DFT results

According to r²SCAN, CoIr5 (Cmmm) has an incompressibility of 336 GPa.

According to r²SCAN+rVV10, the (001) surface of MgCd4S5 (I-4m2) has a specific surface energy of 0.75 J m⁻².

According to r²SCAN, Y$_7$CdIn$_8$Te$_{16}$(0001) surface (R$\bar{3}$m) has a specific surface energy of 0.15 J m⁻².

According to r²SCAN+rVV10, SrRh4Bi12 (Im-3) has a magnetic moment per atom of 0.00 Bohr magnetons per atom.

At the r²SCAN level, Sc$_5$Sb$_4$Se (R$\bar{3}$m) shows a volumetric mass density of 5.38 g/cm3, an energy above the lowest-energy combination of other phases of 15 meV per atom, a cohesion energy of 4.54 eV per atom and a DOS at the Fermi level of 0.25 per eV per atom.

According to r²SCAN, the (201) surface of ZrTiZn2 (P4/mmm) has an electron work function of 3.88 eV.

According to r²SCAN+rVV10, Ni2ZrTe3 (P21/m) has a volumetric mass density of 6.83 g/cm3, an energy above the lowest-energy combination of other phases of 22 meV per atom, a cohesion energy of 4.47 eV per atom and a DOS at the Fermi level of 0.69 per eV per atom.

At the r²SCAN level, PrYMg$_6$(01$\bar{1}$8) surface (R$\bar{3}$m) (remark: on (01−18), with the saddle 0.15 eV below the gas) shows a r2SCAN H$_2$(g) dissociative chemisorption barrier of 0 eV.

At the r²SCAN level, Ni$_{27}$GaSi$_{26}$(110) surface (Pm$\bar{3}$m) (spin-unpolarized) (remark: perhaps lowered by a distortion) shows a specific surface energy of 0.58 J m⁻².

At the r²SCAN level, the (100) surface of Ba4Mg(CN2)4F2 (P21/c) shows a specific surface energy of 0.57 J m⁻².

At the r²SCAN level, CO$_2$(11$\bar{2}$0) surface (R$\bar{3}$c) shows a specific surface energy of 0.06 J m⁻².

According to r²SCAN, the (001) surface of Ta6Mo5Fe (Immm) has an electron work function of 4.71 eV.

According to r²SCAN+rVV10, NdSb$_3$Se$_6$ (P2$_1$/m) has a volumetric mass density of 5.75 g/cm3 and an energy above the lowest-energy combination of other phases of 6 meV per atom.

At the r²SCAN+rVV10 level, ThNI (P4/nmm) shows an incompressibility of 39 GPa.

At the RPBE level, ZrNi$_2$B$_2$(103) surface (I4/mmm) (slab: large) shows a RPBE adsorption energy of N of -1.76 eV.

According to r²SCAN, ZnScAlO4 (Cmcm) has a shear modulus G of 78 GPa and a Young's modulus (Y) of 204 GPa.

According to HSE06, Na4P2S6 (C2/m) has a computed energy band gap of 3.87 eV.

According to r²SCAN, cubic Laves phase YCo$_2$ has a volumetric mass density of 7.44 g/cm3, an energy above the lowest-energy combination of other phases of 51 meV per atom, a cohesion energy of 4.61 eV per atom and a DOS at the Fermi level of 1.05 per eV per atom.

At the the study of doping limits (r²SCAN+rVV10, against HSE06's band edges) level, Cu4HfTe4 (I-42m) shows a CBM energy minus n-type Fermi-level pinning energy of 1.12 eV and a p-type dopability limit above the valence band edge of 0.01 eV.

At the r²SCAN+rVV10 level, Hf2Se3S3 (Pm) shows a volumetric mass density of 6.53 g/cm3, an energy above the lowest-energy combination of other phases of 13 meV per atom and a cohesion energy of 5.14 eV per atom.

According to r²SCAN+rVV10, with faces that a learned potential relaxed and DFT didn't, CuAl3As2Se2 (P-4m2) (face: (1 1 4)) has an E$_f$ (5 nm NP, from slabs relaxed by MLIP, not DFT) of -0.527 eV per atom.

According to the study of adsorption in HSE06+D4 (starting from r²SCAN's structures), Nb$_2$AlC MAX phase(0001) surface has a HSE06+D4 adsorption energy of oxygen of -2.884 eV.

According to HSEsol, Ag16BiAl15Te8Se24 (P1) has a computed band-gap energy (incl. SOC) of 1.79 eV, a volumetric mass density of 5.32 g/cm3 and an energy above the lowest-energy combination of other phases of 34 meV per atom.

At the HSE06 level, Li$_4$HfS$_4$ (I$\bar{4}$2m) shows a computed energy band gap of 4.16 eV.